Simulation summary

crystal, space group, system, functional, remark, Fermi contact hyperfine parameter a of ¹¹⁵In [MHz], anisotropic ¹¹⁵In hyperfine interaction constant b (A∥ = a + 2b) [MHz]
bixbyite In2O3, Ia-3, "Ge_In–N_O pair, charge +3, spin 1/2, on the In site with 6 O at a mean 2.19 Å, about C1 symmetry, nucleus: In with 6 O at 2.11 to 2.33 Å, 3.19 Å from the atom with the most spin", r2SCAN on HSE06 geometries, the isotropic part lacks core polarization, 42.9, 5.81
InGaZnO4, P2/m, "Al on Zn's site next to a vacancy of In, Ga and Zn ordered in rows, charge -1, spin 1/2, on the In site with 6 O at a mean 2.19 Å, about Cs symmetry, nucleus: In with 6 O at 2.10 to 2.28 Å, 2.22 Å from the atom with the most spin, mean of 2 alike", r2SCAN on HSE06 geometries, the isotropic part lacks core polarization, -80.6, -2.43